Simulation summary

[HSE12s] Ta4W5 (I4/mmm, tetragonal), Nb_W defect (next to 8 W), sublattice concentration 1/15: near-Fermi-level density of states (DOS, window half-width ≈ 0.4 eV) = 0.642 states/eV per atom
[PBEsol] ordered Ba0.5Ca1.5AuO2Cl (Pm, monoclinic): static relative permittivity = 10
[PET-OMat-S (machine-learned potential)] ordered Ga0.4Al0.6N (I4/mmm, tetragonal): volume = 9 A^3/atom
[r2SCAN] AuCu3Sn4(10-10) surface (P-3m1, trigonal), slab thickness = 3.6 Å: WF = 4.5 eV
[MACE-MPA-0 (machine-learned potential)] MgHg4O5 (I4/m): volume = 15 A^3/atom
[r2SCAN] BaPd4Bi2 (P42/mnm, tetragonal), Cd_Bi defect, sublattice concentration 1/8: lattice parameter along the a axis = 8.558 Å, lattice constant c = 4.232 Å, average of the 6 shortest interatomic distances from the doping site = 2.786 Å, relative variation of the volume per atom = -1.221 %
[r2SCAN] ordered Hf1.5Zr0.5BiAs (P3m1, trigonal), Pb_As defect (next to 6 Hf), sublattice concentration 1/8: near-Fermi-level density of states (DOS, window half-width ≈ 0.4 eV) = 0.353 states/eV per atom
[HSE06] ordered In0.5Al0.5P0.5Sb0.5(010) surface (Cc, monoclinic), slab thickness = 12.7 Å: IP = 5.4 eV
[HSE12] Ba4SbBr5(110) surface (C2/m, monoclinic), slab thickness = 14.2 Å: IP = 4.2 eV
[r2SCAN] Pd3CuZn(001) surface (Cmcm, orthorhombic), slab thickness = 8.1 Å: near-Fermi-level density of states (DOS, window half-width ≈ 0.2 eV) = 0.389 states/eV per atom
[r2SCAN] BaGaGe (P63/mmc, hexagonal), Si_Ge defect, with 25% silicon: near-Fermi-level density of states (DOS, window half-width ≈ 0.4 eV) = 0.426 states/eV per atom
[r2SCAN] YbRu2Ge2 (I4/mmm), (100) surface, 10.5 Å film: surface energy per unit area = 1.9 J m⁻²